DFT results

Crystal, System, Theory, Remark, Quadrupole coupling C_Q of ⁶⁷Zn [MHz], Field-gradient asymmetry η
non-crystalline InGaZnO₄, "Zn atom (bonded to 4 O; 3.71 Å from the defect) at interstitial H (charge -1; as a hydroxyl; nearest metals Zn at 2.1 Å, Ga at 2.4 Å, In at 2.5 Å, Zn at 2.6 Å and Zn at 2.7 Å)", DFT (r2SCAN), "such values missed their lab check; a learned potential made the glass; metals trap two of the electrons, and in HSE06 such forms are almost never as stable as charge +1; includes a lasting rearrangement of the glass", 33.0, 0.35